compound, case, method, remark, result
AlMe3 adsorbed on bare bixbyite In2O3(111), "coverage 0.56 per nm², intact", ωB97M-V//r²SCAN+rVV10, "not checked against measurements; at best metastable, as a reacted form is lower in r2SCAN+rVV10", binding energy relative to ½ Al2Me6(g) (negative = more stable than the free dimer) -2.02 eV
one N2 molecule on free-standing monolayer 1H-MoS2 with one S vacancy in the upper face, -, r²SCAN+rVV10, r2SCAN+rVV10 missed its lab check on the few such cases measured, "adsorption energy (in its physisorption well on the upper side, negative if bound) -0.147 eV"
"AlMe2Cl adsorbed on hydroxylated wurtzite ZnO(0001), with 5.6 bridging OH per nm²", "coverage 0.92 per nm², intact", r²SCAN+rVV10, "not checked against measurements; the slab has an unscreened polarization field; at best metastable, as a reacted form is lower in r2SCAN+rVV10; a bond of the surface opens", energy of adsorption from one-half of an isolated [(CH3)2AlCl]2 molecule -2.47 eV
Me2AlCl on bare GaN(10-10), "coverage 1.01 per nm², intact", HSE06-D3//r²SCAN+rVV10, "not checked against measurements; at best metastable, as a reacted form is lower in r2SCAN+rVV10", energy of adsorption from one-half of an isolated [(CH3)2AlCl]2 molecule -2.48 eV
AlMe2Cl adsorbed on α-quartz SiO2(0001) with 9.7 geminal silanols per nm², "coverage 0.70 per nm², intact", RPBE-D3//r²SCAN+rVV10, the same calculation in r2SCAN+rVV10 missed its lab check, energy of adsorption from one-half of an isolated [(CH3)2AlCl]2 molecule -0.41 eV
bare GaAs (001) slab with a c(4×4)β surface reconstruction, "reaction InCH3(g) → InCH3* (adsorption of a growth species), 1.28 nm² cell", HSE06-D3(BJ)//r²SCAN+rVV10, not checked against measurements; a bond of the slab itself opens, E_ads (negative for exothermic adsorption) -2.07 eV
AlMe2Cl adsorbed on bare anatase TiO2(101), "coverage 0.86 per nm², intact", ωB97M-V//r²SCAN+rVV10, not checked against measurements, energy of adsorption from one-half of an isolated [(CH3)2AlCl]2 molecule -1.43 eV
adsorbed AlCl3 on clean IrO2(110), "coverage 0.83 per nm², intact", rev-vdW-DF2, "the same calculation in r2SCAN+rVV10 missed its lab check; partly dissociated, with a bond stretched by over 18%; the thin slab distorts", adsorption energy with respect to 1/2 Al2Cl6(g) -3.14 eV
AlMe2Cl adsorbed on bare Au(111), "coverage 0.86 per nm², intact", vdW-DF2, the same calculation in r2SCAN+rVV10 missed its lab check; the real surface's reconstruction is left out, energy of adsorption from one-half of an isolated [(CH3)2AlCl]2 molecule -0.06 eV
one H2 molecule on free-standing monolayer h-BN with a single B vacancy, -, HSE06-D3(BJ) on r²SCAN+rVV10 geometries, r2SCAN+rVV10 missed its lab check on the few such cases measured; the molecule can also react with the sheet, adsorption energy E_ads in the physisorbed state (negative when bound) -0.062 eV
one H2 molecule on free-standing graphene with a 21.8° tilt boundary of pentagons and heptagons, -, HSE06-D3(BJ) on r²SCAN+rVV10 geometries, r2SCAN+rVV10 missed its lab check on the few such cases measured, adsorption energy E_ads in the physisorbed state (negative when bound) -0.065 eV
O(ads) on the Ru (10-10) facet, "1.4 O atoms/nm², most stable site", BEEF-vdW on rescaled rev-vdW-DF2 geometries, the same calculation in rev-vdW-DF2 missed its lab check on pure metals, "adsorption energy Ead of oxygen with μ_O = E(H2O) − E(H2) (gas-phase molecules, Ead < 0 exothermic) -0.27 eV"
atomic O on the Si-terminated NiSi2(111) surface, "2.0 O atoms/nm², most stable site", BEEF-vdW on rescaled rev-vdW-DF2 geometries, the same calculation in rev-vdW-DF2 missed its lab check on pure metals, "adsorption energy Ead of oxygen with μ_O = E(H2O) − E(H2) (gas-phase molecules, Ead < 0 exothermic) 0.05 eV"
F adsorbed on Al/Ir-terminated IrAl(110), "2.0 F atoms/nm², most stable site", BEEF-vdW on rescaled rev-vdW-DF2 geometries, "the same calculation in rev-vdW-DF2 missed its lab check on pure metals; has an imaginary mode, so a lower structure may lie near", "adsorption energy (F taken from gaseous HF minus ½ H2, negative if exothermic) -0.83 eV"
AlMe2Cl on clean Cu(100), "coverage 0.99 per nm², intact", vdW-DF2, the same calculation in r2SCAN+rVV10 missed its lab check, energy of adsorption from one-half of an isolated [(CH3)2AlCl]2 molecule -0.10 eV
"AlMe3 adsorbed on AlN(10-10), with one NH2 on each top Al and one H on each top N", "coverage 1.08 per nm², intact", r²SCAN+rVV10, not checked against measurements, binding energy relative to ½ Al2Me6(g) (negative = more stable than the free dimer) -0.91 eV
"AlMe2Cl adsorbed on Si(111), with one H on each top Si atom", "coverage 0.87 per nm², intact", RPBE-D3//r²SCAN+rVV10, not checked against measurements, energy of adsorption from one-half of an isolated [(CH3)2AlCl]2 molecule 0.13 eV
AlCl3 adsorbed on amorphous Al2O3 with 7.2 F per nm², "coverage 0.90 per nm², intact", rev-vdW-DF2//r²SCAN+rVV10, "not checked against measurements; one small patch, and a learned potential made the glass; the surface is metastable, as it has a lower form; a bond of the surface opens", adsorption energy with respect to 1/2 Al2Cl6(g) -1.11 eV
BH3 adsorbed on hydroxylated monoclinic ZrO2(-111) with 4.5 × 10¹⁴ bridging OH per cm², "coverage 0.75 per nm², intact", r²SCAN+rVV10, not checked against measurements; a bond of the surface opens, adsorption energy with respect to 1/2 B2H6(g) -1.15 eV
"AlMe2Cl adsorbed on aminated monoclinic HfO2(001), with 3.8 bridging NH2 and 3.8 bridging OH per nm²", "coverage 0.95 per nm², intact", r²SCAN+rVV10, "not checked against measurements; the surface is metastable, as it has a lower form", energy of adsorption from one-half of an isolated [(CH3)2AlCl]2 molecule -1.38 eV
BH3 on the bare rhodium (111) surface, "coverage 1.01 per nm², intact", rev-vdW-DF2, the same calculation in r2SCAN+rVV10 missed its lab check, adsorption energy with respect to 1/2 B2H6(g) -1.66 eV
AlCl3 adsorbed on β-Si3N4(0001) with 6.0 Si-H and 6.0 NH per nm², "coverage 0.67 per nm², intact", rev-vdW-DF2//r²SCAN+rVV10, not checked against measurements, adsorption energy with respect to 1/2 Al2Cl6(g) -0.83 eV
single Ne atom on freestanding pristine 1L h-BN, -, rev-vdW-DF2 on r²SCAN+rVV10 geometries, r2SCAN+rVV10 missed its lab check on the few such cases measured, adsorption energy E_ads in the physisorbed state (negative when bound) -0.036 eV
AlCl3 on the bare platinum (111) surface, "coverage 0.94 per nm², intact", vdW-DF2, the same calculation in r2SCAN+rVV10 missed its lab check, adsorption energy with respect to 1/2 Al2Cl6(g) -0.69 eV